First-principles data

When Ga₄La in Imma is calculated with DFT-r2SCAN, the interband ε2 (0.5 eV) is 116, the interband ε2 (0.75 eV) is 75, the interband ε2 (1 eV) is 66, the interband ε2 (1.25 eV) is 56, the interband ε2 (1.5 eV) is 47 and the interband ε2 (2 eV) is 29.

We ran DFT-r2SCAN on In₂Pd₂Y in P4/nmm and found that its interband ε2 (0.5 eV) is 95, its interband ε2 (0.75 eV) is 49, its interband ε2 (1 eV) is 36, its interband ε2 (1.25 eV) is 27, its interband ε2 (1.5 eV) is 19 and its interband ε2 (2 eV) is 8.8.

We ran DFT-r2SCAN on W₂TaSi₆ in C222 and found that its interband ε2 (0.5 eV) is 19, its interband ε2 (0.75 eV) is 16, its interband ε2 (1 eV) is 10, its interband ε2 (1.25 eV) is 5.9, its interband ε2 (1.5 eV) is 12 and its interband ε2 (2 eV) is 21.

We ran DFT-r2SCAN on Ag₂PdY₃ in P4/mmm and found that its interband ε2 (0.5 eV) is 52, its interband ε2 (0.75 eV) is 33, its interband ε2 (1 eV) is 19, its interband ε2 (1.25 eV) is 10, its interband ε2 (1.5 eV) is 6.5 and its interband ε2 (2 eV) is 5.8.

When Ga₂In₉Mg in P4/mmm is calculated with DFT-r2SCAN, the interband ε2 (0.5 eV) is 241, the interband ε2 (0.75 eV) is 116, the interband ε2 (1 eV) is 65, the interband ε2 (1.25 eV) is 52, the interband ε2 (1.5 eV) is 33 and the interband ε2 (2 eV) is 15.

When Zn12InAl6 in R-3m is calculated with DFT-r2SCAN, the interband ε2 (0.5 eV) is 232, the interband ε2 (0.75 eV) is 155, the interband ε2 (1 eV) is 95, the interband ε2 (1.25 eV) is 65, the interband ε2 (1.5 eV) is 48 and the interband ε2 (2 eV) is 25.

When CuPd₃Y₂Si₄ in P-4m2 is calculated with DFT-r2SCAN, the interband ε2 (0.5 eV) is 40, the interband ε2 (0.75 eV) is 37, the interband ε2 (1 eV) is 27, the interband ε2 (1.25 eV) is 19, the interband ε2 (1.5 eV) is 15 and the interband ε2 (2 eV) is 11.

When Ag2GaAl in R3m is calculated with DFT-r2SCAN, the interband ε2 (0.5 eV) is 73, the interband ε2 (0.75 eV) is 61, the interband ε2 (1 eV) is 45, the interband ε2 (1.25 eV) is 35, the interband ε2 (1.5 eV) is 24 and the interband ε2 (2 eV) is 23.

We ran DFT-r2SCAN on Al₃PdRu₂ in P4/mmm and found that its interband ε2 (3 eV) is 11 and its interband ε2 (5 eV) is 5.6.

We ran DFT-r2SCAN on ZnPt₃Ba₂Si₄ in P-4m2 and found that its interband ε2 (0.5 eV) is 65, its interband ε2 (0.75 eV) is 36, its interband ε2 (1 eV) is 24, its interband ε2 (1.25 eV) is 22, its interband ε2 (1.5 eV) is 20 and its interband ε2 (2 eV) is 15.

We ran DFT-r2SCAN on Al₃RuLa in P6₃/mmc and found that its interband ε2 (3 eV) is 14 and its interband ε2 (5 eV) is 8.3.

We ran DFT-r2SCAN on Mg₃SrBa₂ in P4/mmm and found that its interband ε2 (3 eV) is 6.2 and its interband ε2 (5 eV) is 2.0.

When Rh₄Mn₃Zr in Im-3m is calculated with DFT-r2SCAN, the interband ε2 (0.5 eV) is 38, the interband ε2 (0.75 eV) is 21, the interband ε2 (1 eV) is 28, the interband ε2 (1.25 eV) is 39, the interband ε2 (1.5 eV) is 28 and the interband ε2 (2 eV) is 19.

When InNi₈Y₃ in R3m is calculated with DFT-r2SCAN, the interband ε2 (0.5 eV) is 76, the interband ε2 (0.75 eV) is 56, the interband ε2 (1 eV) is 43, the interband ε2 (1.25 eV) is 39, the interband ε2 (1.5 eV) is 30 and the interband ε2 (2 eV) is 20.

When In₂NiY in Cmcm is calculated with DFT-r2SCAN, the interband ε2 (0.5 eV) is 41, the interband ε2 (0.75 eV) is 24, the interband ε2 (1 eV) is 27, the interband ε2 (1.25 eV) is 28, the interband ε2 (1.5 eV) is 30 and the interband ε2 (2 eV) is 19.

We ran DFT-r2SCAN on MoNb₄Ta₃ in P4/mmm and found that its interband ε2 (0.5 eV) is 48, its interband ε2 (0.75 eV) is 18, its interband ε2 (1 eV) is 11, its interband ε2 (1.25 eV) is 11, its interband ε2 (1.5 eV) is 13 and its interband ε2 (2 eV) is 18.

When Rh3Zn2In2 in C2/m is calculated with DFT-r2SCAN, the interband ε2 (3 eV) is 9.8 and the interband ε2 (5 eV) is 9.2.

We ran DFT-r2SCAN on TiScB₄ in Immm and found that its interband ε2 (0.5 eV) is 12, its interband ε2 (0.75 eV) is 18, its interband ε2 (1 eV) is 8.1, its interband ε2 (1.25 eV) is 6.0, its interband ε2 (1.5 eV) is 11 and its interband ε2 (2 eV) is 18.

When PdTi₃N in Cmcm is calculated with DFT-r2SCAN, the interband ε2 (0.5 eV) is 64, the interband ε2 (0.75 eV) is 51, the interband ε2 (1 eV) is 42, the interband ε2 (1.25 eV) is 29, the interband ε2 (1.5 eV) is 29 and the interband ε2 (2 eV) is 22.

We ran DFT-r2SCAN on CrP2 in C2/m and found that its interband ε2 (0.5 eV) is 7.7, its interband ε2 (0.75 eV) is 11, its interband ε2 (1 eV) is 11, its interband ε2 (1.25 eV) is 12, its interband ε2 (1.5 eV) is 13 and its interband ε2 (2 eV) is 12.

We ran DFT-r2SCAN on PtRhMn₂ in I4/mmm and found that its interband ε2 (0.5 eV) is 34, its interband ε2 (0.75 eV) is 27, its interband ε2 (1 eV) is 25, its interband ε2 (1.25 eV) is 23, its interband ε2 (1.5 eV) is 25 and its interband ε2 (2 eV) is 40.

We ran DFT-r2SCAN on Sn₂PdSrGe in I4mm and found that its interband ε2 (3 eV) is 15 and its interband ε2 (5 eV) is 5.3.

We ran DFT-r2SCAN on LaMg7 in P-6m2 and found that its interband ε2 (0.5 eV) is 146, its interband ε2 (0.75 eV) is 70, its interband ε2 (1 eV) is 49, its interband ε2 (1.25 eV) is 39, its interband ε2 (1.5 eV) is 33 and its interband ε2 (2 eV) is 16.

We ran DFT-r2SCAN on ZrTaIr2 in Amm2 and found that its interband ε2 (0.5 eV) is 29, its interband ε2 (0.75 eV) is 35, its interband ε2 (1 eV) is 33, its interband ε2 (1.25 eV) is 28, its interband ε2 (1.5 eV) is 25 and its interband ε2 (2 eV) is 22.

We ran DFT-r2SCAN on GaZnTi₄N₂ in P-6m2 and found that its interband ε2 (3 eV) is 15 and its interband ε2 (5 eV) is 12.

When Hf2PdPt in Pmn21 is calculated with DFT-r2SCAN, the interband ε2 (3 eV) is 10 and the interband ε2 (5 eV) is 12.

We ran DFT-r2SCAN on ScAg2Zn2 in Cm and found that its interband ε2 (3 eV) is 12 and its interband ε2 (5 eV) is 7.0.

We ran DFT-r2SCAN on Zn₃Y₂Si in Pmm2 and found that its interband ε2 (0.5 eV) is 50, its interband ε2 (0.75 eV) is 45, its interband ε2 (1 eV) is 23, its interband ε2 (1.25 eV) is 21, its interband ε2 (1.5 eV) is 16 and its interband ε2 (2 eV) is 9.9.

We ran DFT-r2SCAN on Y3MgZn4 in R-3m and found that its interband ε2 (3 eV) is 13 and its interband ε2 (5 eV) is 4.8.

We ran r2SCAN+rVV10 on SnIn₂Te₂ in C2/m and found that its interband ε2 (3 eV) is 16 and its interband ε2 (5 eV) is 5.3.

When Mg5Ag6Ge in Immm is calculated with DFT-r2SCAN, the interband ε2 (3 eV) is 8.8 and the interband ε2 (5 eV) is 2.3.

We ran DFT-r2SCAN on Rh₂La₃ in R-3c and found that its interband ε2 (3 eV) is 16 and its interband ε2 (5 eV) is 6.5.